Computed values

| crystal | space group | functional | volume [Å³ per atom] |
|---|---|---|---|
| tetragonal La₂Zn₄Ge₃Si | #115 | r²SCAN | 19.6 |
| Rb2K6Hg3O | C2/m | r²SCAN | 46.2 |
| Pb2DyUS6 | R3 | r2SCAN+rVV10 | 26.5 |
| HfPd3In2 | Cmmm | r²SCAN | 17.8 |
| rhombohedral NpHIBr | #160 | r2SCAN+rVV10 | 26.0 |
| orthorhombic SrSn₄Te₅ | #71 | r2SCAN+rVV10 | 32.9 |
| monoclinic Ba₈Au₂Sb | #8 | r²SCAN | 49.0 |
| orthorhombic Mg₄Ni | #72 | r²SCAN | 19.5 |
| CuHgCr4S8 | F-43m | r²SCAN | 18.3 |
| orthorhombic Ba₄La₂Cu₆O₁₃ | #69 | r²SCAN | 14.6 |
| Mg4Rh2Ag | R-3m | r²SCAN | 17.4 |
| orthorhombic BaNiC₂ | #38 | r²SCAN | 15.7 |
| tetragonal Ag₅PdBr₈ | #82 | r2SCAN+rVV10 | 25.1 |
| Ba5SrS6 | C2/m | r2SCAN+rVV10 | 31.7 |
| tetragonal V₂CrB₂ | #127 | r²SCAN | 9.4 |
| orthorhombic La₂Cu₃In | #69 | r²SCAN | 23.2 |